DFT results

Task: estimate the r2SCAN+rVV10 result for an MFM capacitor at 0 V (ferroelectric: tetragonal P4mm PbZr0.5Ti0.5O3 (001), both electrodes: Cu (001)) (17 cation planes thick, ending in (Zr,Ti)O2, ordered alloy, fcc Cu strained to fit the film, abrupt single-domain model) (remark: this method missed its lab check; includes any change in the interface's bonding).
Answer: ΔΦ_B for electrons (P away from electrode − P toward electrode) 1.08 eV, change in electron barrier height on polarisation reversal (away from the electrode minus towards it, rescaled to a thick film) 1.20 eV and eff. screening length 0.063 angstrom

Task: estimate the LDA on r2SCAN+rVV10 geometries result for a shorted metal-ferroelectric-metal structure of Pca2_1 Hf0.5Zr0.5O2(001) with Ti-terminated TiN(111) as top and bottom electrodes (8 cation planes thick, ordered alloy, rock-salt TiN strained to fit the film, abrupt single-domain model, polarization counted from cubic fluorite, with 1 O removed for each outermost cation at its top interface, at the top electrode) (remark: the same calculation in r2SCAN+rVV10 missed its lab check; a band edge is near the Fermi level in r2SCAN+rVV10, so carriers may spill into the film; includes any change in the interface's bonding).
Answer: ΔΦ_B for electrons (P away from electrode − P toward electrode) 0.67 eV

Q: What does PBEsol on r2SCAN+rVV10 geometries give for a wurtzite Al0.67Sc0.33N(0001) thin-film capacitor with its top and bottom Pd(111) electrodes shorted together (8-cation-layer monodomain film, zigzag-chain ordering of the minority cation, abrupt interfaces, face-centered cubic palladium strained to match) (remark: the same calculation in r2SCAN+rVV10 missed its lab check; includes any change in the interface's bonding)?
A: The ΔΦ_B for electrons (P away from electrode − P toward electrode) is 0.24 eV.

Q: What does PBEsol on r2SCAN+rVV10 geometries give for an MFM capacitor at 0 V (ferroelectric: tetragonal P4mm BaTiO3 (001), both electrodes: Pt (001)) (17 cation planes thick, ending in BaO, at -3% biaxial strain, fcc Pt strained to fit the film, single domain) (remark: the same calculation in r2SCAN+rVV10 missed its lab check; an interface reacted; includes any change in the interface's bonding)?
A: The ΔΦ_B for electrons (P away from electrode − P toward electrode) is -0.29 eV.

Task: estimate the spin-polarized r2SCAN+rVV10 on geometries relaxed without spin result for a short-circuited thin-film capacitor of (001)-oriented P4mm BaTiO3 contacted by the RuO2 planes of two SrRuO3(001) electrodes (13 cation layers, BaO-terminated, cubic perovskite SrRuO3 strained to match the film, abrupt interfaces, single domain) (remark: the same calculation in r2SCAN+rVV10 missed its lab check; sensitive to spin; includes any change in the interface's bonding).
Answer: ΔΦ_B for electrons (P away from electrode − P toward electrode) 0.52 eV

Q: What does r2SCAN+rVV10 give for a shorted capacitor of polar (Pca21) Hf0.5Zr0.5O2 (001) between W(110) electrodes (8 cation planes thick, ordered alloy, bcc W strained to fit the film, abrupt single-domain model, polarization counted from cubic fluorite, with 1/2 O removed and 1/2 F added for each outermost cation at its top interface, at the bottom electrode) (remark: this method missed its lab check; includes any change in the interface's bonding)?
A: The ΔΦ_B for electrons (P away from electrode − P toward electrode) is -0.25 eV, the change in electron barrier height on polarisation reversal (away from the electrode minus towards it, rescaled to a thick film) is -0.23 eV and the eff. screening length is -0.018 angstrom.

Task: estimate the RPBE on r2SCAN+rVV10 geometries result for a hexagonal wurtzite Al0.67Sc0.33N(0001) slab between the C-terminated (111) surfaces of two TaC electrodes shorted together (t_FE = 8 cation layers, ordered alloy (minority-cation zigzag chains), B1-TaC strained to match the FE, single domain, abrupt electrode/FE interfaces) (remark: the same calculation in r2SCAN+rVV10 missed its lab check; includes any change in the interface's bonding).
Answer: ΔΦ_B for electrons (P away from electrode − P toward electrode) -0.37 eV

Q: What does r2SCAN+rVV10 give for an MFM capacitor at 0 V (ferroelectric: tetragonal P4mm BaTiO3 (001), both electrodes: Cr (001)) (thickness 17 cation planes, terminated by TiO2, body-centered cubic chromium strained to match the ferroelectric, abrupt junctions, single-domain state) (remark: this method missed its lab check; sensitive to spin; carriers spilled into the film in r2SCAN+rVV10, so barriers and fields reflect a pinned band edge, not the interface; includes any change in the interface's bonding)?
A: The ΔΦ_B for electrons (P away from electrode − P toward electrode) is 0.64 eV, the change in electron barrier height on polarisation reversal (away from the electrode minus towards it, rescaled to a thick film) is 0.93 eV and the eff. screening length is 0.119 angstrom.

Q: What does r2SCAN+rVV10 give for a shorted metal-ferroelectric-metal structure of Pca2_1 Hf0.5Zr0.5O2(001) with N-terminated NbN(111) as top and bottom electrodes (NaCl-type NbN strained onto a cation-ordered film of 8 cation planes, sharp-interface monodomain model, polarization relative to the cubic CaF₂-type structure) (remark: this method missed its lab check; an electrode reconstructed; includes any change in the interface's bonding)?
A: The ΔΦ_B for electrons (P away from electrode − P toward electrode) is -1.42 eV, the change in electron barrier height on polarisation reversal (away from the electrode minus towards it, rescaled to a thick film) is -1.04 eV and the eff. screening length is -0.084 angstrom.

Q: What does r2SCAN+rVV10 give for a short-circuited thin-film capacitor of (001)-oriented P4mm PbTiO3 contacted by the SrO planes of two SrRuO3(001) electrodes (17 cation layers, TiO2-terminated, cubic perovskite SrRuO3 strained to match the film, abrupt interfaces, single domain) (remark: this method missed its lab check; sensitive to spin; carriers spilled into the film in r2SCAN+rVV10, so barriers and fields reflect a pinned band edge, not the interface; includes any change in the interface's bonding)?
A: The ΔΦ_B for electrons (P away from electrode − P toward electrode) is 1.48 eV, the change in electron barrier height on polarisation reversal (away from the electrode minus towards it, rescaled to a thick film) is 3.13 eV and the eff. screening length is 0.151 angstrom.

Q: What does PBEsol on r2SCAN+rVV10 geometries give for a shorted Hf0.5Zr0.5O2-based FeCAP (Pca21 phase, (111) orientation) with Ni(111) electrodes (thickness = 6 cation planes, ordered alloy configuration, misfit strain applied to the fcc Ni electrodes, abrupt interfaces and a single domain assumed, polarization w.r.t. nonpolar cubic fluorite) (remark: the same calculation in r2SCAN+rVV10 missed its lab check; includes any change in the interface's bonding)?
A: The ΔΦ_B for electrons (P away from electrode − P toward electrode) is -0.05 eV.

Q: What does PBEsol with a finer k-mesh on r2SCAN+rVV10 geometries give for a wurtzite-phase GaN (0001) layer between two grounded Zr-terminated ZrB2 (0001) contacts (t_FE = 8 cation layers, ZrB2 (AlB2 type) strained to match the FE, single domain, abrupt metal/FE interfaces) (remark: the same calculation in r2SCAN+rVV10 missed its lab check; carriers spilled into the film in r2SCAN+rVV10, so barriers and fields reflect a pinned band edge, not the interface; includes any change in the interface's bonding)?
A: The ΔΦ_B for electrons (P away from electrode − P toward electrode) is -1.45 eV.

Q: What does LDA on r2SCAN+rVV10 geometries give for a wurtzite Al0.67Sc0.33N(0001) thin-film capacitor with its top and bottom Al(111) electrodes shorted together (8 cation planes thick, ordered alloy with zigzag chains of the rarer cation, fcc Al strained to fit the film, abrupt single-domain model, with 1/3 N removed for each outermost cation at its top interface, at the top electrode) (remark: the same calculation in r2SCAN+rVV10 missed its lab check; an electrode reconstructed; a band edge may be pinned at the Fermi level; includes any change in the interface's bonding)?
A: The ΔΦ_B for electrons (P away from electrode − P toward electrode) is 0.24 eV.

Q: What does LDA on r2SCAN+rVV10 geometries give for a shorted capacitor of polar (Pca21) Hf0.5Zr0.5O2 (111) between Ru(0001) electrodes (6 cation planes thick, ordered alloy, hcp Ru strained to fit the film, abrupt single-domain model, polarization counted from cubic fluorite, with 1/2 H added for each outermost cation at its top interface, at the bottom electrode) (remark: the same calculation in r2SCAN+rVV10 missed its lab check; includes any change in the interface's bonding)?
A: The ΔΦ_B for electrons (P away from electrode − P toward electrode) is -0.17 eV.

Task: estimate the RPBE on r2SCAN+rVV10 geometries result for a shorted capacitor of tetragonal (P4mm) KNbO3 (001) between Al(001) electrodes (17 cation planes thick, ending in NbO2, fcc Al strained to fit the film, abrupt single-domain model) (remark: the same calculation in r2SCAN+rVV10 missed its lab check; sensitive to the k-mesh; carriers spilled into the film in r2SCAN+rVV10, so barriers and fields reflect a pinned band edge, not the interface; includes any change in the interface's bonding).
Answer: ΔΦ_B for electrons (P away from electrode − P toward electrode) -0.02 eV

Task: estimate the RPBE on r2SCAN+rVV10 geometries result for a hexagonal wurtzite GaN(0001) slab between the Ti-terminated (111) surfaces of two TiN electrodes shorted together (film: 8 cation layers, single domain, electrodes: cubic (B1) TiN strained to film, interfaces: abrupt) (remark: the same calculation in r2SCAN+rVV10 missed its lab check; the electrode is strained by up to 6.6%; carriers spilled into the film in r2SCAN+rVV10, so barriers and fields reflect a pinned band edge, not the interface; includes any change in the interface's bonding).
Answer: ΔΦ_B for electrons (P away from electrode − P toward electrode) -0.67 eV

Task: estimate the RPBE on r2SCAN+rVV10 geometries result for a shorted capacitor of tetragonal (P4mm) PbZr0.5Ti0.5O3 (001) between SrO-ended SrMoO3(001) electrodes (17 cation planes thick, ending in (Zr,Ti)O2, ordered alloy, cubic perovskite SrMoO3 strained to fit the film, abrupt single-domain model) (remark: the same calculation in r2SCAN+rVV10 missed its lab check; carriers spilled into the film in r2SCAN+rVV10, so barriers and fields reflect a pinned band edge, not the interface; includes any change in the interface's bonding).
Answer: ΔΦ_B for electrons (P away from electrode − P toward electrode) 1.63 eV

Task: estimate the TASK on r2SCAN+rVV10 geometries result for a shorted FeCAP made of (001)-oriented Pca21 Hf0.5Zr0.5O2 and Mo(111) electrodes (8-cation-layer monodomain ordered-alloy film, abrupt interfaces, body-centered cubic molybdenum strained to match, cubic fluorite as the polarization reference) (remark: the same calculation in r2SCAN+rVV10 missed its lab check; the electrode is strained by up to 6.3%; an electrode reconstructed; includes any change in the interface's bonding).
Answer: ΔΦ_B for electrons (P away from electrode − P toward electrode) -0.91 eV

Task: estimate the PBEsol with a finer k-mesh on r2SCAN+rVV10 geometries result for an MFM capacitor at 0 V (ferroelectric: tetragonal P4mm PbTiO3 (001), both electrodes: Pt (001)) (17 cation planes thick, ending in PbO, fcc Pt strained to fit the film, abrupt single-domain model, with Sr in place of all the outermost cations at its top interface, at the top electrode) (remark: the same calculation in r2SCAN+rVV10 missed its lab check; carriers spilled into the film in r2SCAN+rVV10, so barriers and fields reflect a pinned band edge, not the interface; includes any change in the interface's bonding).
Answer: ΔΦ_B for electrons (P away from electrode − P toward electrode) 1.57 eV

Q: What does PBEsol with a finer k-mesh on r2SCAN+rVV10 geometries give for a hexagonal wurtzite ZnO(0001) slab between the Ta-terminated (111) surfaces of two TaN electrodes shorted together (monodomain film 8 cation layers thick, rock-salt-type TaN strained into registry with it) (remark: the same calculation in r2SCAN+rVV10 missed its lab check; an interface reacted; sensitive to the k-mesh; carriers spilled into the film in r2SCAN+rVV10, so barriers and fields reflect a pinned band edge, not the interface; includes any change in the interface's bonding)?
A: The ΔΦ_B for electrons (P away from electrode − P toward electrode) is -0.05 eV.

Q: What does spin-polarized r2SCAN+rVV10 on geometries relaxed without spin give for a metal–ferroelectric–metal stack (P4mm PbTiO3 (001) film, TiN (001) electrodes, short-circuited) (17 cation planes thick, ending in PbO, rock-salt TiN strained to fit the film, abrupt single-domain model) (remark: the same calculation in r2SCAN+rVV10 missed its lab check; the electrode is strained by up to 8.1%; carriers spilled into the film in r2SCAN+rVV10, so barriers and fields reflect a pinned band edge, not the interface; includes any change in the interface's bonding)?
A: The ΔΦ_B for electrons (P away from electrode − P toward electrode) is -0.06 eV.

Task: estimate the RPBE on r2SCAN+rVV10 geometries result for a shorted capacitor of wurtzite AlN (0001) between Ta(111) electrodes (8 cation planes thick, bcc Ta strained to fit the film, abrupt single-domain model) (remark: the same calculation in r2SCAN+rVV10 missed its lab check; an electrode reconstructed; includes any change in the interface's bonding).
Answer: ΔΦ_B for electrons (P away from electrode − P toward electrode) -0.09 eV

Q: What does TASK on r2SCAN+rVV10 geometries give for a shorted FeCAP made of (001)-oriented Pca21 Hf0.5Zr0.5O2 and Ag(111) electrodes (thickness = 8 cation planes, ordered alloy configuration, misfit strain applied to the fcc Ag electrodes, abrupt interfaces and a single domain assumed, polarization w.r.t. nonpolar cubic fluorite) (remark: the same calculation in r2SCAN+rVV10 missed its lab check; includes any change in the interface's bonding)?
A: The ΔΦ_B for electrons (P away from electrode − P toward electrode) is -0.27 eV.

Task: estimate the TASK on r2SCAN+rVV10 geometries result for a shorted Hf0.5Zr0.5O2-based FeCAP (Pca21 phase, (111) orientation) with Ir(111) electrodes (thickness = 8 cation planes, ordered alloy configuration, misfit strain applied to the fcc Ir electrodes, abrupt interfaces and a single domain assumed, polarization w.r.t. nonpolar cubic fluorite) (remark: the same calculation in r2SCAN+rVV10 missed its lab check; includes any change in the interface's bonding).
Answer: ΔΦ_B for electrons (P away from electrode − P toward electrode) -0.14 eV

Q: What does PBEsol with a finer k-mesh on r2SCAN+rVV10 geometries give for a shorted capacitor of polar (Pca21) ZrO2 (001) between RuAl(110) electrodes (8 cation planes thick, CsCl-type RuAl strained to fit the film, abrupt single-domain model, polarization counted from cubic fluorite) (remark: the same calculation in r2SCAN+rVV10 missed its lab check; includes any change in the interface's bonding)?
A: The ΔΦ_B for electrons (P away from electrode − P toward electrode) is -0.17 eV.

Q: What does LDA on r2SCAN+rVV10 geometries give for a wurtzite Al0.67Sc0.33N(0001) thin-film capacitor with its top and bottom Pt(111) electrodes shorted together (8 cation planes thick, ordered alloy with zigzag chains of the rarer cation, at -1% biaxial strain, fcc Pt strained to fit the film, abrupt single-domain model) (remark: the same calculation in r2SCAN+rVV10 missed its lab check; includes any change in the interface's bonding)?
A: The ΔΦ_B for electrons (P away from electrode − P toward electrode) is -0.32 eV.

Task: estimate the RPBE on r2SCAN+rVV10 geometries result for a shorted capacitor of wurtzite AlN (0001) between Cu(111) electrodes (8 cation planes thick, fcc Cu strained to fit the film, abrupt single-domain model) (remark: the same calculation in r2SCAN+rVV10 missed its lab check; includes any change in the interface's bonding).
Answer: ΔΦ_B for electrons (P away from electrode − P toward electrode) 0.36 eV

Task: estimate the RPBE on r2SCAN+rVV10 geometries result for a Pca2_1 Hf0.5Zr0.5O2(001) ferroelectric capacitor with Si-terminated CoSi2(001) electrodes under short-circuit boundary conditions (ordered-alloy film of 6 cation layers, fluorite-structure CoSi2 strained to the film lattice, monodomain with sharp interfaces, polarization relative to the cubic fluorite phase) (remark: the same calculation in r2SCAN+rVV10 missed its lab check; the electrode is strained by up to 5.1%; the film is so thin that its interfaces distort its middle; includes any change in the interface's bonding).
Answer: ΔΦ_B for electrons (P away from electrode − P toward electrode) 0.06 eV

Task: estimate the PBEsol on r2SCAN+rVV10 geometries result for a metal–ferroelectric–metal stack (P4mm BaTiO3 (001) film, TiN (001) electrodes, short-circuited) (16 cation planes thick, ending in TiO2 below and BaO above, rock-salt TiN strained to fit the film, abrupt single-domain model, at the top electrode) (remark: the same calculation in r2SCAN+rVV10 missed its lab check; the electrode is strained by up to 6.1%; carriers spilled into the film in r2SCAN+rVV10, so barriers and fields reflect a pinned band edge, not the interface; rough, as the potential in the film isn't linear; includes any change in the interface's bonding).
Answer: ΔΦ_B for electrons (P away from electrode − P toward electrode) -0.29 eV

Q: What does PBEsol on r2SCAN+rVV10 geometries give for a hexagonal wurtzite Ga0.67Sc0.33N(0001) slab between the N-terminated (111) surfaces of two TiN electrodes shorted together (t_FE = 8 cation layers, ordered alloy (minority-cation zigzag chains), B1-TiN strained to match the FE, single domain, abrupt electrode/FE interfaces) (remark: the same calculation in r2SCAN+rVV10 missed its lab check; includes any change in the interface's bonding)?
A: The ΔΦ_B for electrons (P away from electrode − P toward electrode) is 0.54 eV.

Q: What does r2SCAN+rVV10 give for a wurtzite-phase GaN (0001) layer between two grounded Mo-terminated MoN (0001) contacts (8 cation planes thick, NiAs-type MoN strained to fit the film, single domain) (remark: this method missed its lab check; an interface reacted; carriers spilled into the film in r2SCAN+rVV10, so barriers and fields reflect a pinned band edge, not the interface; includes any change in the interface's bonding)?
A: The ΔΦ_B for electrons (P away from electrode − P toward electrode) is -0.60 eV, the change in electron barrier height on polarisation reversal (away from the electrode minus towards it, rescaled to a thick film) is -0.58 eV and the eff. screening length is -0.019 angstrom.

Q: What does LDA on r2SCAN+rVV10 geometries give for a shorted capacitor of tetragonal (P4mm) PbTiO3 (001) between Cr(001) electrodes (17 cation planes thick, ending in PbO, bcc Cr strained to fit the film, abrupt single-domain model) (remark: the same calculation in r2SCAN+rVV10 missed its lab check; carriers spilled into the film in r2SCAN+rVV10, so barriers and fields reflect a pinned band edge, not the interface; includes any change in the interface's bonding)?
A: The ΔΦ_B for electrons (P away from electrode − P toward electrode) is -0.15 eV.